Computed values

Within r²SCAN, Bi₇Cu₄S₁₂ (space group C2/m) is found to have an unscreened plasma frequency of 1.77 eV, a Fermi velocity vF (rms) of 4.47 ×10⁵ m/s, a ρλ of 80.7 ×10⁻¹⁶ Ω m², a min. plasma freq. of 0.60 eV, a maximum plasma frequency of 2.69 eV and a resistivity–mean free path product along the best axis of 41.0 ×10⁻¹⁶ Ω m².

Y2Ni3CuAl4 (space group P-4m2) was studied in r²SCAN, where its Y 4d orbital occupancy per atom equals 2.1, its centroid of the occupied Y 4d PDOS (EF = 0) equals -2.31 eV, its Ni 3d orbital occupancy per atom equals 8.9, its centroid of the occupied Ni 3d PDOS (EF = 0) equals -1.94 eV, its Cu 3d orbital occupancy per atom equals 9.7 and its centroid of the occupied Cu 3d PDOS (EF = 0) equals -3.67 eV.

La₂Ni₃RhAs₄ (space group P-4m2) was studied in r²SCAN, where its net spin moment equals 0.11 μ_B/atom.

Y₂CBr₂ (space group R-3m) was studied in r2SCAN+rVV10, where its Br quadrupolar coupling magnitude equals 32.9 MHz and its highest Br NQR frequency equals 16.5 MHz.

Sr₂Ag₃InSn₄ (space group P-4m2) was studied in r²SCAN, where its formation energy equals -0.40 eV per atom.

Within r2SCAN+rVV10, GeI₂ (germanium(II) iodide) (space group R-3m) is found to have an electron density-of-states effective mass of 0.46 mₑ, a Nc at 300 K of 7.8e+18 cm^-3, an energy distance from the lowest conduction band to the next of 0.41 eV, an effective hole mass of 1.2 mₑ, a hole density-of-states effective mass of 3.3 mₑ and a 300 K effective density of valence-band states NV of 1.5e+20 cm^-3.

Within r2SCAN+rVV10, Sr4Bi2N (space group I4/mmm) is found to have a theoretical band gap with SOC of 0.00 eV.

Li₅CrO₄ (space group P2/m) was studied in r2SCAN+U, where its average chromium spin moment with its induced spin polarisation included equals 3 μB.

Y₄PTe₂S (space group P2/m) was studied in r2SCAN+rVV10, where its resistivity–mean free path product along the worst axis equals 50.8 ×10⁻¹⁶ Ω m².

C₁₀H₁₂AgF₄N₂NbO₃ (space group Cmme) was studied in r2SCAN + SOC, where its spin splitting ΔEVB equals 0.00 meV, its α (VB spin splitting) equals 0.00 eV Å, its conduction-band spin splitting Δc equals 0.00 meV and its spin-splitting parameter α of the conduction band equals 0.00 eV Å.

Within r2SCAN+rVV10, Na₂ThAs₂ (space group P-3m1) is found to have a nearest-neighbour bond length d(Na–As) of 2.89 Å and a nearest-neighbour bond length d(Th–As) of 3.02 Å.

BaLa2In2 (space group P4/mbm) was studied in r²SCAN, where its electric field gradient Vzz at Ba equals 9.48 ×10²¹ V/m², its Ba-site field-gradient asymmetry parameter equals 0.00, its Ba quadrupolar coupling magnitude equals 54.1 MHz, its highest Ba NQR frequency equals 27.0 MHz, its electric field gradient Vzz at La equals 8.62 ×10²¹ V/m² and its La-site field-gradient asymmetry parameter equals 0.87.

Within r²SCAN, Sc₂Ga₃Al (space group Fmmm) is found to have an interband contribution to ε2 at 3 eV of 18 and an interband contribution to ε2 at 5 eV of 10.

La₆GeSe₅ (space group C2/m) was studied in r2SCAN+rVV10, where its resistivity–mean free path product along the worst axis equals 19.3 ×10⁻¹⁶ Ω m².

Ba₂Sr₂Zn₃ (space group R-3m) was studied in r²SCAN, where its real part of the dielectric constant at a wavelength of 633 nm equals -4.0 and its imaginary part of the relative permittivity at 633 nm equals 9.5.

Ta₃C₂P (space group P6₃/mmc) was studied in r²SCAN, where its resistivity–mean free path product along the worst axis equals 19.4 ×10⁻¹⁶ Ω m².

RuPd₃Pt₄ (space group I4/mmm) was studied in r²SCAN, where its formation energy equals 0.00 eV per atom.

InGaCrF₆ (space group C2) was studied in r2SCAN+U, where its E_hull equals 84 meV/atom and its density equals 3.90 g/cc.

Within r²SCAN, BaIrB (space group Cmce) is found to have an unscreened plasma frequency of 2.47 eV, a Fermi velocity vF (rms) of 3.87 ×10⁵ m/s, a ρλ of 33.5 ×10⁻¹⁶ Ω m², a min. plasma freq. of 1.67 eV, a maximum plasma frequency of 2.84 eV and a resistivity–mean free path product along the best axis of 28.3 ×10⁻¹⁶ Ω m².

Within HSE06, Na2CuV2O4F6·2H2O (space group P21/c) is found to have a theoretical band gap of 4.00 eV.

NaAgMoO₄ (space group Pnma) was studied in r²SCAN, where its ratio of bulk to shear moduli (K/G) equals 2.54, its longitudinal sound velocity equals 4.03 km s⁻¹, its sound velocity vT (shear mode) equals 2.05 km s⁻¹, its average elastic wave velocity vm equals 2.29 km s⁻¹, its Debye temperature equals 280 K and its minimal lattice thermal conductivity (k_min) equals 0.76 W/mK.

Within r²SCAN, Ti6CuSe2 (space group P-62m) is found to have an unscreened plasma frequency of 2.24 eV, a Fermi velocity vF (rms) of 2.28 ×10⁵ m/s, a ρλ of 24.4 ×10⁻¹⁶ Ω m², a min. plasma freq. of 1.16 eV, a maximum plasma frequency of 3.51 eV and a resistivity–mean free path product along the best axis of 10.5 ×10⁻¹⁶ Ω m².

Sc₄AsSe₃ (space group Cmmm) was studied in r²SCAN, where its mean ε2 over 800–2500 nm (interband only, no Drude term) equals 13.

Within r2SCAN+U shifted to the HSE06 gap, Fe10OF19 (space group Amm2) is found to have a na(589 nm) of 1.78, an index of refraction for b-polarized light (589 nm) of 1.60 and an index of refraction for c-polarized light (589 nm) of 1.64.